Computed values

Si6GeSn5 (space group Cm), Sn-site Mg (Mg_Sn) (site 3 of 5), 1 out of 15 by PBEsol => DOS within ~0.4 eV of E_F 0.166 states/eV per atom
CoSc2SiGe (space group C2/m) by PET-OMat-S (machine-learned potential) => lowest optical phonon frequency at Γ (imaginary shown as negative) 109.8 cm⁻¹
OsK2RbO4(100) slab (space group I-4m2), 9.5 Å thick by r2SCAN+rVV10 => workfunction 3.7 eV
ordered LaAg2In0.5Ga1.5 (space group P-4m2), neutral Ga-site vacancy (V_Ga) (4-fold site), 30-site supercell, all Δμ = 0 relative to the elemental phases by r2SCAN => formation energy 1.4 eV
AlCoLa (space group Pbcm), Co-site Rh (Rh_Co), 1 out of 8 by HSE06 (remark: doubtful: it relaxed to a cell whose proportions differ from the given one's by over 8%) => DOS within ~0.4 eV of E_F 0.368 states/eV per atom
Ge2Te3, ultrathin sheet by rSCAN => workfunction 5.2 eV
NiPt5Co4(110) slab (space group P4/mmm), 5.7 Å thick by HSE06 (remark: doubtful: the cells may be in different spin or electronic states, so their differences needn't come from the stated change) => total magnetic moment per atom 1.2 μ_B/atom
U3O8 (space group P-31m) by HSE06 => total magnetic moment per atom 0.2 μ_B/atom